Computed values

Q: What does HSE06 on r2SCAN geometries give for an O vacancy (charge +1; the missing O was bonded to 1 In, 2 Ga and 1 Zn; nearest metals Ga at 1.9 Å, Ga at 2.1 Å, In at 2.3 Å, Zn at 2.5 Å and Ga at 2.9 Å) in amorphous InGaZnO4 of low density (4.75 g/cm³) (remark: not checked against measurements; a learned potential made the glass; this form is never the stable one in HSE06)?
A: The standard deviation of the full EPR spectrum due to In, Ga and H hyperfine splittings is 101.6 mT, the standard deviation of the full EPR spectrum due to In, Ga and H hyperfine splittings excluding the largest-contributing nucleus is 31.8 mT and the PR_spin (fraction of cell, ≈170 atoms) is 0.033.

Q: What does LAK on r2SCAN geometries give for an O vacancy (charge +1; the missing O was bonded to 1 In and 2 Zn; nearest metals Zn at 1.7 Å, Zn at 2.2 Å, In at 2.2 Å, Zn at 2.8 Å and In at 3.2 Å) in non-crystalline In–Ga–Zn oxide with [In]:[Ga]:[Zn] = 1:1:2 (remark: not checked against measurements; a learned potential made the glass; it may ionize in a larger cell; this form is never the stable one in HSE06)?
A: The standard deviation of the full EPR spectrum due to In, Ga and H hyperfine splittings is 63.5 mT, the standard deviation of the full EPR spectrum due to In, Ga and H hyperfine splittings excluding the largest-contributing nucleus is 18.3 mT and the PR_spin (fraction of cell, ≈160 atoms) is 0.089.